r²SCAN predicts that the bound N–vacancy pair, with the vacancy on the Al site, in ruthenium aluminide in Pm-3m (remark: not checked against measurements; the lone vacancy reconstructs, with one Ru atom moved from its own site to a site of Al) has a log10 of the vacancy concentration per host atom required to trap 50% of the N at 100 °C of -7.5, a log10 of the vacancy concentration per host atom required to trap 50% of the N at 400 °C of -4.3 and a log10 of the vacancy concentration per host atom required to trap 50% of the N at 800 °C of -2.8.